DFT results

Crystal & Symmetry & Functional & Bulk modulus B0 [GPa] & observed \\
\hline
Li₂MgF₄ & I4/mmm & DFT (r2SCAN) & 69 & - \\
Co₃Ni₂Be₄B & P4/mmm & DFT (r2SCAN) & 229 & - \\
YCd₂ & P4/mmm & DFT (r2SCAN) & 58 & - \\
KAgO₂ & Cmcm & DFT (r2SCAN) & 35 & - \\
Zr₂Ni₂Sn & P4₂/mnm & DFT (r2SCAN) & 145 & - \\
Co₃CuBe₂Si₂ & P4̄m2 & DFT (r2SCAN) & 205 & - \\
Co2O(PO4) & Imma & r2SCAN+U & 160 & - \\
TlAuS & Pnma & r2SCAN+rVV10 & 29 & - \\
ordered Sc₃Cd₀.₅Zn₀.₅N & Fm3̄m & DFT (r2SCAN) & 112 & - \\
Ca₃Fe₂Ge₃O₁₂ & Ia3̄d & r2SCAN+U & 141 & - \\
Tc₂NiBe₃ & P6₃/mmc & DFT (r2SCAN) & 242 & - \\
GdAu₂Si₂ & I4/mmm & DFT (r2SCAN) & 125 & - \\
CoP3 & Im-3 & DFT (r2SCAN) & 158 & bulk modulus 152 GPa (skutterudite) \\
V₂Fe₈C & Cmmm & DFT (r2SCAN) & 172 & - \\
TmRhIn & P6̄2m & DFT (PBE) & 102 & - \\
RhVO₄ & Cmmm & DFT (PBE) & 237 & - \\